r2SCAN+SOC run on Hf4TiC2N3 (space group Immm), (001) surface, 7.9 Å film finished: electron work function = 3.51 eV
r²SCAN run on Ca-Sc-Ga compound CaSc₄Ga₅ (space group #123), (110) face, 7.1 Å film finished: electron work function = 3.86 eV
MS-B86bl run on hafnium copper germanide HfCuGe₂ (space group #129), (101) face, 6.9 Å film finished: electron work function = 4.77 eV
LDA run on CoPS (space group P21/c), (010) surface, 8.0 Å film finished: electron work function = 5.00 eV
vdW-DF-C09 run on Pd4AuIn (space group C2/m), (100) surface, 4.2 Å film finished: electron work function = 4.56 eV
r2SCAN+SOC run on titanium molybdenum rhenium sulfide TiMoReS₆, neutral Mo antisite on the S site (MoS) (next to 1 Re and 2 Ti) in a sheet, 27-atom cell (remark: doubtful) finished: electron work function = 4.88 eV
GGA-PBEsol run on lanthanum gold arsenide LaAuAs (space group #194), (112̄0) face, 4.4 Å film finished: electron work function = 3.99 eV
r²SCAN run on PtNi2 (space group C2/m), (010) surface, 3.7 Å film finished: electron work function = 5.24 eV
r²SCAN run on Ba-Pt-Ga compound BaPtGa₃, (100)-oriented film, about 11 Å thick, with Al for the outermost Ga finished: electron work function = 3.56 eV
BEEF-vdW run on Sr-Au-Bi compound SrAuBi (space group #216), (110) face, 10.0 Å film finished: electron work function = 3.23 eV
GGA-PBEsol run on Sc3RhCo2Ge3 (space group Amm2), (010) surface, 5.5 Å film finished: electron work function = 3.65 eV
BEEF-vdW run on BaMg2Au (space group Cmcm), (001) surface, 4.2 Å film finished: electron work function = 3.16 eV
GGA-PBEsol run on zinc molybdenum fluoride ZnMoF₆ (space group #148), (112̄0) face, 7.8 Å film finished: electron work function = 5.52 eV
vdW-DF3-opt2 run on Hf-Pd-Cu compound HfPd₂Cu, (100)-oriented film, about 8 Å thick ({110} on the underlying tetragonal axes) finished: electron work function = 4.57 eV
r²SCAN run on Sr-Au-Al compound SrAu₂Al₂, (100)-oriented film, about 9 Å thick (on the ordered crystal's own axes), with Ga for the outermost Al finished: electron work function = 3.79 eV
LDA run on AgBiSTe(100) surface (space group #129), 11.7 Å film finished: electron work function = 5.06 eV
GGA-PBEsol run on lanthanum iridium germanide LaIr₂Ge₂ (space group #129), (100) face, 4.3 Å film finished: electron work function = 3.99 eV
HSE03 run on NbFeGe (space group Pnma), (010) surface, 7.6 Å film finished: electron work function = 4.44 eV
r²SCAN run on Hf₂Nb₂CN₂(010) surface (space group #44), 8.9 Å film finished: electron work function = 3.22 eV
HSE run on ZrNb3N4 (space group P-6m2), (11-20) surface, 6.0 Å film finished: electron work function = 3.83 eV
r2SCAN+rVV10 run on MgCu3Ga2 (space group P63/mmc), (10-10) surface, 10.8 Å film finished: electron work function = 4.68 eV
LDA run on Ag-Zn-Ga compound AgZn₂Ga (space group #123), (110) face, 4.8 Å film finished: electron work function = 4.70 eV
GGA-PBEsol run on Ag-Cu compound Ag₅Cu₄ (space group #42), (010) face, 11.8 Å film finished: electron work function = 4.44 eV
HSE run on TaPtCuZn (space group F-43m), (110) surface, 4.3 Å film finished: electron work function = 4.54 eV
GGA-PBEsol run on Ti2VMo2, (0001) film, about 14 Å thick (on the ordered crystal's own axes), with Nb for the outermost Ti finished: electron work function = 3.64 eV
GGA-PBEsol run on Mo-Ru-Ni compound MoRu₂Ni (space group #44), (100) face, 8.1 Å film finished: electron work function = 4.49 eV
r²SCAN run on titanium tantalum germanide TiTa₂Ge₂ (space group #127), (100) face, 13.4 Å film finished: electron work function = 4.30 eV
GGA-PBEsol run on Pd-Au-Al compound PdAuAl₄ (space group #123), (101) face, 6.9 Å film finished: electron work function = 4.33 eV
r2SCAN+SOC run on Sc2Pd2Ag (space group P4/mbm), (100) surface, 11.0 Å film finished: electron work function = 3.60 eV
HSE run on W-Rh compound WRh₃ (space group #221), (311) face, 10.4 Å film finished: electron work function = 4.47 eV
GGA-PBEsol run on Rh-Ag-Zn compound RhAg₃Zn₄ (space group #123), (110) face, 10.8 Å film finished: electron work function = 4.67 eV
GGA-PBEsol run on magnesium lanthanum indium silicide Mg₂LaInSi (space group #107), (100) face, 4.4 Å film finished: electron work function = 3.49 eV